{"compound": "AgMg4Zn", "space_group": "Cmmm", "method": "DFT-LDA", "atomic volume [Å^3/atom]": 18.9}
{"compound": "As5P3", "space_group": "P3m1", "method": "N12", "N(E) within ~0.2 eV of EF [states/eV per atom]": 0.127}
{"compound": "AgO2Sr", "space_group": "C2/m", "method": "DFT (PBEsol)", "formation enthalpy [eV atom⁻¹]": -1.54}
{"compound": "Al3InSb4", "space_group": "I-42m", "method": "mBEEF", "atomic volume [Å^3/atom]": 30.6}
{"compound": "KSnH", "space_group": "P21/m", "method": "PBEsol+SOC", "hole effective mass (harmonic mean over directions) [m_e]": 0.261, "VRH shear modulus G [GPa]": 9.68, "VRH-averaged elastic modulus E [GPa]": 24.07, "Poisson's ratio (Hill)": 0.243, "longitudinal wave velocity of the polycrystalline aggregate [km s⁻¹]": 2.935}
{"compound": "CoW", "space_group": "Pmma", "system": "-0.75% biaxial strain in the (001) plane", "method": "DFT (r2SCAN)", "maximum distance from W to its first-shell neighbors [Å]": 2.718, "relative change in the (001) interplanar spacing [%]": 0.584}
{"compound": "Mo5Pt", "space_group": "Cmmm", "method": "DFT (r2SCAN)", "ρ [g/cm^3]": 11.99, "⟨dNN⟩ [Å]": 2.696, "lattice parameter a [Å]": 4.326, "b [Å]": 13.00, "c-axis lattice parameter [Å]": 3.324, "avg. 1NN shell distance (Mo site) [Å]": 2.887}
{"compound": "AlAs2Ga4P3", "space_group": "R3m", "method": "DFT (PBEsol)", "remark": "doubtful", "average electron effective mass [m_e]": 0.15}
{"compound": "BiMoN3", "space_group": "Cmcm", "system": "-2% biaxial strain in the (001) plane", "method": "mBJ", "calculated direct gap Eg,dir [eV]": 1.486}
{"compound": "PS2Sc", "space_group": "Cm", "method": "DFT (PBEsol)", "calculated Eg [eV]": 0.90}
{"compound": "AlCu2Rh", "space_group": "F-43m", "method": "PET-OMat-S (machine-learned potential)", "remark": "without LO-TO splitting", "highest phonon wavenumber at q = 0 (without LO–TO splitting) [cm-1]": 291}
{"compound": "AlAs3In3Sb", "space_group": "Amm2", "method": "hybrid DFT (HSE06)", "formation enthalpy [eV atom⁻¹]": -0.36}
{"compound": "CuPd2", "space_group": "I4/mmm", "method": "MS2", "N(E) within ~0.2 eV of EF [states/eV per atom]": 1.122, "average vF [10⁵ m/s]": 3.371}
{"compound": "C15b Laves phase Cu4MgSn", "system": "-1% biaxial strain in the (001) plane", "method": "DFT (r2SCAN)", "ρ [g/cm^3]": 7.822, "⟨dNN⟩ [Å]": 2.585, "shortest bond length from Mg to its first coordination sphere [Å]": 2.874, "maximum distance from Mg to its first-shell neighbors [Å]": 3.014, "relative change in the (001) interplanar spacing [%]": 0.791}
{"compound": "MgSe", "space_group": "P4_2/mnm", "system": "+1.6% biaxial strain in the (100) plane", "method": "r2SCAN+D3(BJ)", "strain energy [meV per atom]": 0.167, "mean biaxial stress (tension positive) [GPa]": 0.365}
{"compound": "AgAuBi2In2", "space_group": "F222", "method": "PET-MAD-S 1.6 (machine-learned potential)", "remark": "without LO-TO splitting", "highest phonon wavenumber at q = 0 (without LO–TO splitting) [cm-1]": 139}